Simulation summary

[DFT-PBEsol] CrMn2Pd (Fm-3m) (remark: doubtful): density of states within about 0.2 eV of the Fermi energy = 1.151 states/eV per atom, average vF = 2.680 10⁵ m/s, near-EF spin polarization = -6.43 %, largest on-site spin moment = 3.231 μB
[r²SCAN+SOC] Ti4SnSiC2 (P-6m2): density of states within about 0.2 eV of the Fermi energy = 0.395 states/eV per atom